Task: estimate the r2SCAN+rVV10 result for rock salt AlN with Er on 16.7% of the cation sites (stress-free, one quasi-random Al40Er8N48 cell).
Answer: volume per cation site 18.76 Å^3

Q: What does r2SCAN+rVV10 give for sphalerite-type GaN with Ca and Ti occupying 8.33% and 8.33% of the cation sublattice, respectively (fully relaxed Ga<sub>40</sub>Ca<sub>4</sub>Ti<sub>4</sub>N<sub>48</sub> supercell, one special quasi-random structure)?
A: The volume per cation site is 23.66 Å^3.

Task: estimate the r2SCAN+rVV10 result for polar orthorhombic (Pca21) Hf0.5Zr0.5O2 ((001) film at -1% biaxial strain, one quasi-random Hf16Zr16O64 cell, uniform polarization reversal through the tetragonal structure).
Answer: cell volume per cation at the saddle point 33.10 Å^3 and computed band gap E<sub>g</sub> (at the transition state) 4.90 eV

Q: What does r2SCAN+rVV10 give for antipolar orthorhombic (Pbca) Hf0.5Zr0.5O2 with Mn on 9.38% of the cation sites and compensating vacancies on 4.69% of the O sites (stress-free, one quasi-random Zr15Hf14Mn3O61 cell)?
A: The volume per cation site is 33.23 Å^3 and the net spin magnetization per simulation cell (FM initial moments) is 15 μB.

Q: What does r2SCAN+rVV10 give for the nonpolar orthorhombic Pbcn polymorph of HfO<sub>2</sub> at cation fractions of 6.25% Gd and 6.25% Nb (fully relaxed Hf<sub>28</sub>Gd<sub>2</sub>Nb<sub>2</sub>O<sub>64</sub> supercell, one special quasi-random structure)?
A: The volume per cation site is 36.63 Å^3.

Q: What does r2SCAN+rVV10 give for polar orthorhombic (Pca21) Hf<sub>0.5</sub>Zr<sub>0.5</sub>O<sub>2</sub> with Ce on 6.25% of the cation sites ((111)-oriented film at -2% epitaxial strain, biaxial, one Hf<sub>15</sub>Zr<sub>15</sub>Ce<sub>2</sub>O<sub>64</sub> special quasirandom structure, uniform switching through the t-phase)?
A: The cell volume per cation at the saddle point is 33.59 Å^3 and the computed band gap E<sub>g</sub> (at the transition state) is 2.69 eV.

Q: What does r2SCAN+rVV10 give for antipolar Pbca-ZrO<sub>2</sub> with 12.5% of the host cations replaced by indium and 12.5% by tantalum (fully relaxed Zr<sub>24</sub>In<sub>4</sub>Ta<sub>4</sub>O<sub>64</sub> supercell, one special quasi-random structure)?
A: The volume per cation site is 33.37 Å^3.

Task: estimate the r2SCAN+rVV10 result for wurtzite-type GaN with boron substituted on 4.17% of the cation sites ((0001) layer biaxially strained by -1%, one Ga<sub>46</sub>B<sub>2</sub>N<sub>48</sub> quasirandom cell, no configurational averaging).
Answer: volume per cation site 21.73 Å^3, c/a ratio 1.654, mean internal coordinate u 0.3741 and (σ<sub>xx</sub> + σ<sub>yy</sub>)/2 with z along the plane normal, tensile positive -4.9 GPa

Task: estimate the r2SCAN+rVV10 result for Pca2_1 Hf<sub>0.5</sub>Zr<sub>0.5</sub>O<sub>2</sub>:Sn with 6.25% Sn on the cation sublattice and 3.12% uncompensated O vacancies on the O sublattice (0 GPa, one Hf<sub>15</sub>Zr<sub>15</sub>Sn<sub>2</sub>O<sub>62</sub> quasirandom supercell, spatially uniform +P to −P switching, tetragonal pathway) (remark: the tetragonal structure is distorted).
Answer: cell volume per cation at the saddle point 33.80 Å^3 and computed band gap E<sub>g</sub> (at the transition state) 3.00 eV

Task: estimate the r2SCAN+rVV10 result for polar orthorhombic (Pca21) HfO<sub>2</sub> with Ti on 3.12% of the cation sites (fully relaxed, one Hf<sub>31</sub>TiO<sub>64</sub> SQS, lowest unconstrained polarization switching pathway found for 32 f.u.).
Answer: cell volume per cation at the saddle point 32.68 Å^3 and computed band gap E<sub>g</sub> (at the transition state) 3.40 eV

Q: What does r2SCAN+rVV10 give for Sr/Sn co-substituted wurtzite GaN with cation-site fractions of 8.33% Sr and 8.33% Sn (fully relaxed, one Ga<sub>40</sub>Sr<sub>4</sub>Sn<sub>4</sub>N<sub>48</sub> SQS, lowest unconstrained polarization switching pathway found for 48 f.u.)?
A: The cell volume per cation at the saddle point is 24.86 Å^3, the c/a ratio in the transition-state geometry is 1.616 and the computed band gap E<sub>g</sub> (at the transition state) is 1.13 eV.

Task: estimate the r2SCAN+rVV10 result for Sr/Ge co-substituted wurtzite GaN with cation-site fractions of 8.33% Sr and 8.33% Ge (fully relaxed Ga<sub>40</sub>Sr<sub>4</sub>Ge<sub>4</sub>N<sub>48</sub> supercell, one special quasi-random structure).
Answer: volume per cation site 23.84 Å^3, c/a ratio 1.629 and mean internal coordinate u 0.3770

Q: What does r2SCAN+rVV10 give for polar orthorhombic (Pca21) HfO2 with Gd on 3.12% of the cation sites and F on 1.56% of the anion sites (stress-free, one quasi-random Hf31GdO63F cell, lowest unconstrained path found for polarization reversal in 32 formula units) (remark: 4f levels left out)?
A: The cell volume per cation at the saddle point is 33.12 Å^3 and the computed band gap E<sub>g</sub> (at the transition state) is 5.00 eV.

Task: estimate the r2SCAN+rVV10 result for tetragonal (P42/nmc) Hf0.5Zr0.5O2 with La on 6.25% of the cation sites, Al on 6.25% of the cation sites and compensating vacancies on 3.12% of the O sites (stress-free, one quasi-random Hf14Zr14La2Al2O62 cell) (remark: the tetragonal cell is distorted, and is tetragonal only on average).
Answer: volume per cation site 33.72 Å^3

Q: What does r2SCAN+rVV10 give for Sr/Ti co-substituted wurtzite GaN with cation-site fractions of 8.33% Sr and 8.33% Ti (fully relaxed, one Ga<sub>40</sub>Sr<sub>4</sub>Ti<sub>4</sub>N<sub>48</sub> SQS, lowest unconstrained polarization switching pathway found for 48 f.u.)?
A: The cell volume per cation at the saddle point is 24.39 Å^3, the c/a ratio in the transition-state geometry is 1.610 and the computed band gap E<sub>g</sub> (at the transition state) is 1.73 eV.

Q: What does r2SCAN+rVV10 give for wz-Al<sub>0.75</sub>Sc<sub>0.25</sub>N alloyed with P at an anion fraction of 8.33% (stress-free, single Al<sub>36</sub>Sc<sub>12</sub>P<sub>4</sub>N<sub>44</sub> special quasirandom structure, collective polarization reversal through the hexagonal-BN-like intermediate)?
A: The cell volume per cation at the saddle point is 22.62 Å^3, the c/a ratio in the transition-state geometry is 1.282 and the computed band gap E<sub>g</sub> (at the transition state) is 1.47 eV.